gas-phase reaction PMe2Ph → PMe2 + Ph; a collision-limit estimate on PBE0-D3(BJ) (remark: not checked against measurements); log10 of an upper bound on the high-pressure rate constant in s⁻¹ (200 °C): -18.3; log10 of an upper bound on the high-pressure rate constant in s⁻¹ (300 °C): -11.8; log10 of an upper bound on the high-pressure rate constant in s⁻¹ (400 °C): -7.2
gas-phase reaction GeMe3(SiCl3) → GeMe3 + SiCl3; a collision-limit estimate on ωB97M-V//PBE0-D3(BJ) (remark: not checked against measurements); log10 of an upper bound on the high-pressure rate constant in s⁻¹ (200 °C): -16.4; log10 of an upper bound on the high-pressure rate constant in s⁻¹ (300 °C): -10.1; log10 of an upper bound on the high-pressure rate constant in s⁻¹ (400 °C): -5.7
gas-phase reaction BHMe2 → BMe2 + H; a collision-limit estimate on CCSD(T)//PBE0-D3(BJ) (remark: not checked against measurements); log10 of an upper bound on the high-pressure rate constant in s⁻¹ (200 °C): -31.1; log10 of an upper bound on the high-pressure rate constant in s⁻¹ (300 °C): -22.7; log10 of an upper bound on the high-pressure rate constant in s⁻¹ (400 °C): -16.8
gas-phase reaction MoO(NH2)4 → MoO(NH2)3 + NH2; a collision-limit estimate on ωB97M(2)//PBE0-D3(BJ) (remark: not checked against measurements); log10 of an upper bound on the high-pressure rate constant in s⁻¹ (200 °C): -5.0; log10 of an upper bound on the high-pressure rate constant in s⁻¹ (300 °C): -0.7; log10 of an upper bound on the high-pressure rate constant in s⁻¹ (400 °C): 2.3